r2SCAN on HSE06 geometries run on wurtzite gallium(III) nitride (P6₃mc), platinum in an interstitial position, charge +1, spin 1/2, about C1 symmetry, nucleus: Ga with 4 N at 1.90 to 1.95 Å, 3.6 Å from the atom with the most spin (remark: the isotropic part lacks core polarization; in a test radical the isotropic part was over 25% off the all-electron value) finished: ⁶⁹Ga isotropic hyperfine coupling = -32.2 MHz, ⁶⁹Ga anisotropic hyperfine parameter b (A∥ = a + 2b) = 1.43 MHz